DFT results

[HISS] orthorhombic TaNbGe [#62]: DOS within ~0.4 eV of EF = 0.270 states/eV per atom